First-principles data

4H-SiC [P6_3mc], complex formed by a B-on-Si substitution and a Cl-on-C substitution (BSi–ClC), 4H polytype, charge -1, spin 1/2, on the hexagonal site of C and the quasi-cubic site of Si, about C1 symmetry, nucleus: Si with 3 C at 1.83 to 1.84 Å and 1 Cl at 2.44 Å, with the most spin; DD-PBE0 on HSE06 geometries (remark: the isotropic part lacks core polarization); isotropic ²⁹Si hyperfine parameter A_iso: -101 MHz; anisotropic HF interaction constant b for ²⁹Si (defined by A∥ = a + 2b): -40.1 MHz
diamond cubic Si, complex formed by a substitutional In atom and a substitutional Te atom (InSi–TeSi), charge 0, spin 1/2, about C3v symmetry, nucleus: Si with 4 Si at 2.36 Å, 4.27 Å from the atom with the most spin, mean of 3 alike; HSE06 hybrid DFT (remark: the cell is far too small for this state; rough, as it's sensitive to the k-mesh; the isotropic part lacks core polarization); isotropic ²⁹Si hyperfine parameter A_iso: -14.0 MHz; anisotropic HF interaction constant b for ²⁹Si (defined by A∥ = a + 2b): 0.10 MHz
β-Si3N4, complex formed by antisite Si on the N sublattice and a Ti-on-Si substitution (SiN–TiSi), charge 0, spin 1/2, on the N site with 3 Si at a mean 1.73 Å, about Cs symmetry, nucleus: Si with 4 N at 1.71 to 1.75 Å, 3.48 Å from the atom with the most spin, mean of 2 alike; HSE06 hybrid DFT (remark: the isotropic part lacks core polarization); isotropic ²⁹Si hyperfine parameter A_iso: -12.6 MHz; anisotropic HF interaction constant b for ²⁹Si (defined by A∥ = a + 2b): -0.86 MHz